When LaN (space group Pmmn) is calculated with DFT-r2SCAN, the ⟨V_Bader⟩(La) is 20.1 Å³ and the ⟨V_Bader⟩(N) is 17.3 Å³.
When KVO2(SeO4)·3H2O (space group P21) is calculated with DFT-r2SCAN, the ⟨V_Bader⟩(K) is 20.2 Å³, the ⟨V_Bader⟩(V) is 6.7 Å³, the ⟨V_Bader⟩(H) is 1.9 Å³, the ⟨V_Bader⟩(Se) is 8.2 Å³ and the ⟨V_Bader⟩(O) is 16.6 Å³.